- orthorhombic LuRe2SiC (Cmcm, No. 63): r²SCAN+rVV10 density of states within about 0.2 eV of the Fermi level 0.414 states/eV per atom